Computed values

Compound  Case  Functional  Remark  Result
amorphous-like RuO₂ layer on Ru(0001) with 3.8 surface OH per nm² (modelling Ru's native oxide)  reaction [C5H5N]* + Ru(tmm)(CO)3 → [C5H5N]Ru(tmm)(CO)2* + CO (Ru(tmm)(CO)3 = tricarbonyl(trimethylenemethane)ruthenium) at a full inhibitor layer of pyridine (bound by pyridine → pyridine*; 1.9 per nm²), less one molecule per cell,, at a gas pressure of 10 Pa, in a 1.57 nm² simulation cell  transition-state theory on optB88-vdW//r2SCAN+rVV10  not checked against measurements; a product has no bond to the surface, and might desorb; from a constrained structure, not a true saddle; its electronic state is in doubt; one patch of a glass that a learned potential made; other bonds change too; with estimated vibrations  log10(net TOF / s⁻¹) at 150 °C, without competing reactions -19.7; log10(net TOF / s⁻¹) at 250 °C, without competing reactions -15.9; log10(net TOF / s⁻¹) at 350 °C, without competing reactions -13.5
SiOCH, modeled as methylated amorphous SiO₂ with 2.8 Si-CH₃ and 1.4 OH per nm²  reaction O-H* + Mn(iPr-amd)2 → O-Mn(iPr-amd)* + HiPr-amd (Mn(iPr-amd)2 = bis(N,N'-diisopropylacetamidinato)manganese), at a gas pressure of 10 Pa, in a 1.45 nm² simulation cell  transition-state theory on ωB97M-V//r2SCAN+rVV10  r2SCAN+rVV10 missed its lab check on sticking probabilities; an upper limit; no saddle was found; one patch of a glass that a learned potential made; the slab may have a lower form  log10 of the reactive uptake coefficient at 250 °C 0.0
0.50 ML O/W(110) in the (2×1) phase (3-fold hollow sites)  reaction [C4H9S]* + HfCl4 → Cl* + [C4H9S]HfCl3 at a full inhibitor layer of butanethiol (bound by BuSH → C4H9S* + ½ H2; 5.3 per nm²), A = 1.70 nm² per cell  r2SCAN+rVV10  not checked against measurements; from a constrained structure, not a true saddle  transition-state energy referenced to the reactants at infinite separation 3.95 eV; surface reaction barrier starting from the adsorbed state 4.36 eV
bare (100)-oriented Ge surface reconstructed into a p(2×2) pattern of tilted dimers  reaction Si3H8 → Si2H5* + SiH3*, at a gas pressure of 10 Pa, in a 1.28 nm² simulation cell  transition-state theory on HSE06-D3(BJ)//r2SCAN+rVV10  r2SCAN+rVV10 missed its lab check on sticking probabilities; a lower path may exist; with estimated vibrations  log10(net TOF / s⁻¹) at 150 °C, without competing reactions -0.4; log10(net TOF / s⁻¹) at 250 °C, without competing reactions -0.5; log10(net TOF / s⁻¹) at 350 °C, without competing reactions -0.5; log10(net TOF / s⁻¹) at 450 °C, without competing reactions -0.6
clean copper (111) surface  reaction Cu(dmap)2 → C10H23CuN2O2* + H* (by C-H scission; Cu(dmap)2 = bis(1-dimethylamino-2-propoxo)copper), at a gas pressure of 10 Pa, in a 1.48 nm² simulation cell  transition-state theory on rev-vdW-DF2//r2SCAN+rVV10  this method missed its lab check on sticking probabilities; a lower, reacted state exists; assumes that the H is carried off; with estimated vibrations  log10(net TOF / s⁻¹) at 150 °C, without competing reactions 1.9; log10(net TOF / s⁻¹) at 250 °C, without competing reactions 3.7; log10(net TOF / s⁻¹) at 350 °C, without competing reactions 4.1; log10(net TOF / s⁻¹) at 450 °C, without competing reactions 4.1
clean (100) surface of TiN  MoCl5 adsorbed on a full inhibitor layer of phenylphosphonic acid (bound by PhPO3H2 → PC6H6O3* + ½ H2; 4.5 per nm²), less one molecule per cell,, A = 1.78 nm² per cell  optB88-vdW//r2SCAN+rVV10  not checked against measurements; the adsorbed precursor is ionized, so this holds only at about one per cell  adsorption energy of the intact molecule, negative when bound -1.96 eV
amorphous HfO2 with 6.7 OH per nm²  tetrakis(dimethylamido)hafnium adsorbed on a full inhibitor layer of benzoic acid (bound by PhCOOH + OH* → C7H5O2* + H2O; 5.0 per nm²), less one molecule per cell,, 1.19 nm² cell, gas at 10 Pa  transition-state theory on rev-vdW-DF2//r2SCAN+rVV10  not checked against measurements; one patch of a glass that a learned potential made; with estimated vibrations  log10 of the equilibrium fractional coverage by the intact molecule at 250 °C, ignoring reactions -9.8
clean ruthenium (0001) surface  reaction RuO4 → RuO4* (between the inhibitors) at a full inhibitor layer of butanoic acid (bound by nPrCOOH → C4H7O2* + ½ H2; 6.3 per nm²), less one molecule per cell,, A = 1.57 nm² per cell  r2SCAN+rVV10  not checked against measurements; the adsorbed precursor is ionized, so this holds only at about one per cell; the inhibitors move aside, over an unknown barrier; the top may be a constrained point on the way into the layer  surface reaction barrier starting from the adsorbed state 0.54 eV
product state of O-H* + MoOF₄ → O-MoOF₃* + HF on hydroxylated monoclinic ZrO₂(-111) (4.5 bridging OH nm⁻²)  reaction MoOF3* + H2 → MoHOF2* + HF, A = 1.33 nm² per cell  ωB97M-V//r2SCAN+rVV10  not checked against measurements  reaction energy from the separated reactants to the adsorbed products 0.92 eV; reaction energy between isolated reactants and isolated products 1.35 eV; desorption energy of the gaseous by-product 0.42 eV
0.50 ML O/Mo(110) in the (2×1) phase (3-fold hollow sites)  MoO2Cl2 adsorbed on a full inhibitor layer of (dimethylamino)trimethylsilane (bound by SiMe3(NMe2) → SiC3H9* + C2H6N*; 1.1 per nm²), less one molecule per cell,, at a gas pressure of 10 Pa, in a 1.82 nm² simulation cell  transition-state theory on optB88-vdW//r2SCAN+rVV10  not checked against measurements; with estimated vibrations  log10 of the equilibrium fractional coverage by the intact molecule at 400 °C, ignoring reactions 0.0
H-terminated Si(100)-(2×1), one H per surface dimer atom  reaction Si-H* + Mo(NtBu)2(NMe2)2 → Si-Mo(NtBu)2(NMe2)* + HNMe2 (Mo(NtBu)2(NMe2)2 = bis(tert-butylimido)bis(dimethylamido)molybdenum), at a gas pressure of 10 Pa, in a 2.36 nm² simulation cell  transition-state theory on ωB97M-V//r2SCAN+rVV10  r2SCAN+rVV10 missed its lab check on sticking probabilities; a higher saddle may lie on the way  Arrhenius activation energy of the surface reaction starting from the adsorbed state at 250 °C 0.81 eV; log10 of the rate constant from the adsorbed state in s⁻¹ at 250 °C 5.5; log10 of the reactive uptake coefficient at 250 °C -7.0
hydroxyl-covered wurtzite ZnO(0001) (bridging OH coverage 5.6 nm⁻²)  reaction [C6H6N]* + HfCl4 → Cl* + [C6H6N]HfCl3 at a full inhibitor layer of aniline (bound by aniline + OH* → C6H6N* + H2O; 4.9 per nm²), less one molecule per cell,, A = 1.44 nm² per cell  HSE06-D3(BJ)//r2SCAN+rVV10  not checked against measurements; from a constrained structure, not a true saddle; the constraint may raise the top; the polar slab has an unscreened field  transition-state energy referenced to the reactants at infinite separation 0.42 eV; surface reaction barrier starting from the adsorbed state 1.13 eV
amorphous Al₂O₃ with 7.2 OH/nm²  reaction O-H* + Hf(OiPr)4 → O-Hf(OiPr)3* + iPrOH (Hf(OiPr)4 = tetraisopropoxohafnium), at a gas pressure of 10 Pa, in a 2.22 nm² simulation cell  transition-state theory on ωB97M-V//r2SCAN+rVV10  r2SCAN+rVV10 missed its lab check on sticking probabilities; a lower path may exist; one patch of a glass that a learned potential made; the slab has a lower form  log10(k_rev/s⁻¹) at 250 °C 6.6
hydroxylated (0001) surface of hexagonal La₂O₃ with 10.0 OH groups per nm²  reaction O-H* + Ru(EtCp)2 → O-Ru(EtCp)* + EtCpH (Ru(EtCp)2 = bis(ethylcyclopentadienyl)ruthenium) at a full inhibitor layer of aniline (bound by aniline + OH* → C6H6N* + H2O; 3.3 per nm²), less one molecule per cell,, at a gas pressure of 10 Pa, in a 1.20 nm² simulation cell  transition-state theory on ωB97M-V//r2SCAN+rVV10  not checked against measurements; the slab has a lower form; the surface has many forms, and lower ones may exist; with estimated vibrations  Arrhenius activation energy of the surface reaction starting from the adsorbed state at 250 °C 3.07 eV; log10 of the rate constant from the adsorbed state in s⁻¹ at 250 °C -16.8; log10 of the reactive uptake coefficient at 250 °C -25.1
amorphous MoO₃ surface bearing 4.1 OH groups per square nanometer, a model of the native oxide on Mo metal  reaction O-H* + Ru(tmm)(CO)3 → O-Ru(CO)3(tmm·H)* (Ru(tmm)(CO)3 = tricarbonyl(trimethylenemethane)ruthenium) at a full inhibitor layer of bis(dimethylamino)dimethylsilane (bound by SiMe2(NMe2)2 + H* → SiC4H12N* + C2H7N; 2.0 per nm²), less one molecule per cell,, at a gas pressure of 10 Pa, in a 1.46 nm² simulation cell  transition-state theory on r2SCAN+rVV10  not checked against measurements; an unconfirmed saddle; one patch of a glass that a learned potential made; with estimated vibrations  log10(net TOF / s⁻¹) at 150 °C, without competing reactions -7.0; log10(net TOF / s⁻¹) at 250 °C, without competing reactions -5.9; log10(net TOF / s⁻¹) at 350 °C, without competing reactions -5.2
bare Rh(111)  reaction Hf(NMe2)4 → C8H23HfN4* + H* (by C-H scission; Hf(NMe2)4 = tetrakis(dimethylamido)hafnium), 0.99 nm² cell  rev-vdW-DF2//r2SCAN+rVV10  not checked against measurements; its electronic state is in doubt; r2SCAN+rVV10's magnetism here may be an artefact  reaction energy from the separated reactants to the adsorbed products -3.60 eV